At the r2SCAN on HSE06 geometries level, the nitrogen interstitial in IGZO (InGaZnO4) (No. 10) (Ga and Zn ordered in rows, charge 0, spin 1/2, about Cs symmetry, nucleus: Ga with 1 N at 1.91 Å and 4 O at 1.93 to 1.94 Å, 1.91 Å from the atom with the most spin) (remark: the isotropic part lacks core polarization; in a test radical the isotropic part was over 25% off the all-electron value) shows an isotropic hyperfine parameter a(⁶⁹Ga) of -126 MHz and a b(⁶⁹Ga) (axial hf term, A∥ = a + 2b) of 2.46 MHz.
At the rev-vdW-DF2 level, the reaction CuI* + Al* → AlI* + Cu* on Al/Cu-terminated θ-CuAl2(101) shows a Cu-I bond length in the transition state (breaking bond) of 3.11 Å, a d_TS(I-Al), forming bond of 2.81 Å, a magnitude of the imaginary vibrational wavenumber at the saddle point, slab kept rigid of 29 cm^-1, a q_Bader(ads) at the TS of -0.79 e and a ZPE correction to the forward barrier of -0.01 eV.
According to r²SCAN, an O atom (bonded to 3 In and 1 Ga; 2.80 Å from the defect) at an O vacancy (charge +2; the missing O was bonded to 2 In and 2 Ga; nearest metals In at 2.0 Å, Ga at 2.3 Å, Ga at 2.4 Å, In at 2.5 Å and In at 3.5 Å) in amorphous indium-gallium oxide (1:2 In:Ga) (remark: not checked against measurements; a learned potential made the glass; without the cell's charged background, about 0.2 eV higher per unit of positive charge; with the core hole its sign may differ) has an initial-state O 1s core-level binding energy shift relative to the O average in the defect-free film of 0.24 eV and an initial-state O 1s core-level shift (CLS) from the same atom's binding energy in the pristine structure of 0.23 eV.
According to DD-PBE0 on HSE06 geometries, substitutional rhenium on the tin site in rutile tin dioxide (No. 136) (charge +2, spin 1/2, about D2h symmetry, nucleus: O with 1 Re at 1.90 Å and 2 Sn at 2.21 Å, 1.9 Å from the atom with the most spin, mean of 2 alike) has an a_iso(¹⁷O) of 1.72 MHz, an electron–nuclear dipolar coupling constant T for ¹⁷O (A∥ = A_iso + 2T) of 1.99 MHz, a ¹⁷O C_Q of 3.00 MHz and an integrated spin magnetization in the atom's Voronoi volume of -0.013 electrons.
According to r²SCAN, a Zn atom (bonded to 3 O; to 4 O without the defect; 3.00 Å from the defect) at an O vacancy (charge +2; the missing O was bonded to 2 In and 2 Zn; nearest metals Zn at 2.3 Å, Zn at 2.3 Å, In at 2.7 Å, In at 3.0 Å and Zn at 3.0 Å) in amorphous In-Zn oxide (In:Zn = 1:2) (remark: such values missed their lab check; a learned potential made the glass) has a zinc-67 quadrupolar coupling C_Q of 50.8 MHz and a quadrupolar asymmetry parameter η_Q of 0.45.
At the GGA-PBEsol level, the solute Sb on the (111) surface of Cu (Fm-3m) (unreconstructed, with the B step (close-packed, with a triangular microfacet), on the vicinal (332) surface with terraces 11.7 Å wide, one Sb per 7.6 Å of step, with Sb as an adatom on the terrace, in an fcc hollow) (remark: not checked against measurements; on a coarse k-mesh) shows an energy relative to the most stable adatom site on the terrace of 0.02 eV.
According to rev-vdW-DF2, the reaction Ru(Me-amd)2(CO)2* → Ru(Me-amd)(CO)2* + Me-amd* on Ru(10-15) precovered with 17.7 Si per nm² (1.69 nm² cell, Me-amd: N,N'-dimethylacetamidinate) (remark: this method puts whole depositions too far uphill; the surface itself rearranges; the layer rearranges into a lower form than its reference; the layer is metastable) has a reaction energy with each species adsorbed separately of -2.70 eV.
According to r2SCAN+rVV10, O-deficient, Al-doped monoclinic Hf0.75Zr0.25O2 (P21/c), 6.25% of cation sites holding Al and 1.56% of O sites empty for charge neutrality (stress-free, one quasi-random Hf23Zr7Al2O63 cell) has a mean Bader charge on Al atoms of 2.59 e, a mean Bader charge on Hf atoms of 2.72 e, a mean Bader charge on Zr atoms of 2.68 e and a mean Bader charge on O atoms of -1.37 e.
At the rev-vdW-DF2//r2SCAN+rVV10 level, the removal of one surface atom as HfCl4(g) on initially bare amorphous HfO2 surface at an adsorbed HCl coverage of 7.5 nm⁻² (1.20 nm² cell) (remark: not checked against measurements; a rebuilt layer, which a real surface needn't reach; an upper bound; one patch of a glass that a learned potential made) shows a minimum removal energy over the sites sampled, any ligands coming from the surface of 1.78 eV.
According to transition-state theory on r2SCAN+rVV10, the reaction Si-C + CH3OH → Si-OCH3 + H-C of one molecule with one Si-C bond in Si32C16O48H32 supercell representing OSG (SiCOH) with one CH2 bridge per three oxygen bridges (at one 1.86 Å bond picked for a low transition state, with the attacked Si bonded to 3 O and 1 C, and the leaving C to 2 H and 2 Si at angles of 108°, 111° and 114° to the bond) (remark: not checked against measurements; the glass is a bond-switching model; no tunnelling or back reaction) has a log₁₀ A (pre-exponential factor A in s⁻¹, with zero-point correction, 900 °C) of 13.1.
At the G0W0@ωB97X-D3(BJ)//ωB97X-D3(BJ) level, gaseous MgCl(NH2) (name: amidochloromagnesium) shows a binding energy of occupied level 1, counted from the highest, with levels of like energy grouped of 9.3 eV.
According to G0W0@ωB97X-D3(BJ)//ωB97X-D3(BJ), gaseous P(OEt)3 (name: triethoxyphosphine) (remark: not checked against measurements) has a binding energy of occupied level 19, counted from the highest, with levels of like energy grouped of 20.6 eV, a binding energy of occupied level 20, counted from the highest, with levels of like energy grouped of 21.2 eV, a binding energy of occupied level 21, counted from the highest, with levels of like energy grouped of 24.3 eV, a binding energy of occupied level 22, counted from the highest, with levels of like energy grouped of 31.0 eV and a binding energy of occupied level 23, counted from the highest, with levels of like energy grouped of 32.5 eV.